DFT results

Si, point defect Rh_Si, charge state -1; DFT (r2SCAN) (remark: rough, as its electronic state depends on the k-points; its structure depends on the supercell's size); on-site IFC of Rh (softest axis) 13.4 eV/Å²; on-site force constant of Rh along the intermediate principal axis 14.1 eV/Å²; on-site spring constant k_max of rhodium in the direction of greatest stiffness 20.2 eV/Å²